Computed values

Compound, Space group, Case, Method, Remark, Calculated electronic band gap [eV]
tetragonal Al2BaPo4, "I422, #97", -, DD-r2SCANH, -, 1.95
trigonal SnHfS3Te, "P3m1, #156", -, HSE06+D3(BJ), -, 0.00
hexagonal NbWS2Se2, "P-6m2, #187", constrained to the WVS2Se2 lattice, MS-PBEl, -, 0.00
SrSbH, R3m, -, PBEsol+D3, doubtful: the gap is so narrow that the bands may be crossed or inverted, 0.08
monoclinic Ag4SiGeS6, "Cm, #8", -, HSE06 hybrid DFT, -, 1.11
Ge2Sb2Se5, R3m, -, LDA (VWN), doubtful: the gap is so narrow that the bands may be crossed or inverted, 0.08
NiPtAg2O4, P2/m, "+3% uniaxial strain along [010], other dimensions held", DFT-LDA, doubtful: the gap is so narrow that the bands may be crossed or inverted, 0.07
trigonal Sn3Pb3S2Se4, "P-3m1, #164", -, r2SCAN meta-GGA, doubtful: the gap is so narrow that the bands may be crossed or inverted, 0.06
trigonal GaCsPH, "P3m1, #156", -, HSE06 hybrid DFT, -, 2.29
trigonal Zn2Cu2Ca3P4, "P-3m1, #164", uniaxial [0001] strain of -1.5%, DFT (PBEsol), -, 0.00
Zr3InB, Pm-3m, -, WC, -, 0.00
rhombohedral Zn3Cd2S2Te3, "R3m, #160", -, HSE06 hybrid DFT, -, 0.94